Simulation summary

Compound & Symmetry & Functional & Density [g/cm³] & Mean distance to the nearest neighbour [Å] & Lattice constant a [Å] & Lattice constant b [Å] & Lattice constant c [Å] & Mean distance from the As site to its 4 nearest neighbours [Å] \\
\hline
Cd2SnPbP3As & P1, no. 1 & r2SCAN & 5.530 & 2.562 & 6.006 & 6.040 & 7.308 & 2.658 \\